DFT results

[rev-vdW-DF2] adsorbed MoO₂Cl₂ on Mo(110) with preadsorbed B at 23.2 atoms/nm², surface cell area 1.12 nm²: shortest Mo–B bond length between adsorbate and surface = 2.47 Å, shortest O–B bond length between adsorbate and surface = 1.34 Å, longest molybdenum-chlorine bond length in the adsorbate = 2.30 Å, longest molybdenum-oxygen bond length in the adsorbate = 1.92 Å